Q: What does HSE06 hybrid DFT give for molybdenum incorporated on the germanium sublattice (Mo_Ge) in Ge₄SeS₃ (space group P1̄) (ordered-alloy cell, site 2i, S coordination number 3, mean interatomic distance to these S atoms 2.44 Å)?
A: The distance between Mo and its nearest neighbor S in the -2 charge state is 2.43 angstrom and the magnitude of the Mo displacement from its lattice site for defect charge -2 is 0.86 angstrom.